Task: estimate the VASP (PBE, half hole) result for the −0.5%-strained surface with Cl–Si(O)(O)–O–Si–Cl dimers.
Answer: 2p core-level shift (CLS) of the right-hand silicon atom 1.76 eV

Q: What does r²SCAN ΔSCF with a full core hole give for the H3CO-Si(O)(O)-O-Si-F dimer structure?
A: The 2p core-level shift (CLS) of the right-hand silicon atom is 1.98 eV.

Q: What does Quantum ESPRESSO (PBE, equivalent core) give for a surface of H3C–Si(O)–Si–NH2 dimers at a strain of +0.72%?
A: The 2p core-level shift (CLS) of the right-hand silicon atom is 0.46 eV.

Q: What does VASP (PBE, half hole) give for the H3C–Si–Si–CH3 surface dimer under −0.5% strain?
A: The 2p core-level shift (CLS) of the right-hand silicon atom is 0.37 eV.

Task: estimate the r²SCAN ΔSCF with a full core hole result for the NC-Si-Si-H surface dimer (ε = +1.5%).
Answer: 2p core-level shift (CLS) of the right-hand silicon atom 0.15 eV

Task: estimate the VASP (PBE, half hole) result for Cl–Si(O)–NH–Si–Br dimers at +1% strain.
Answer: 2p core-level shift (CLS) of the right-hand silicon atom 1.27 eV